First-principles data

At the r²SCAN molecular dynamics level, the recoil ejection of SiCl2 from the surface of a-SiO2 with free OH (reconstructed) + 4.1 HCl nm⁻² (single trajectory, recoil energy 32.21 eV, whole SiCl2 group kicked along the outward surface normal, 2 Si–O bonds to the surface, group's Si atom 1.29 Å below the topmost atom, 1.45 nm² cell, 0 K) (remark: a learned potential made the glass) shows a surface-normal KE of SiCl2 at 56.72 fs of 13.89 eV, a surface-normal KE of SiCl2 at 67.22 fs of 13.01 eV, a surface-normal KE of SiCl2 at 76.22 fs of 12.67 eV and a surface-normal KE of SiCl2 at 86.72 fs of 12.50 eV.